r2SCAN+rVV10 predicts that the band of the N-C stretch of CH3 bonded to N (mixed with the N-C stretch of CH2 bonded to C and N; C-C stretch of CH3 bonded to C; the 2nd highest in wavenumber of 3 such; 2 modes per cell) at the reacting site after the step O-H* + Hf(NEtMe)4 → O-Hf(NEtMe)3* + HNEtMe on amorphous SiO2 surface with 4.1 OH groups per nm² (1.5 nm² surface cell) (remark: not checked against measurements; one small patch, and a learned potential made the glass; the product may have lower forms) has an I_IR per cell (E ⊥ surface) of 30 km/mol.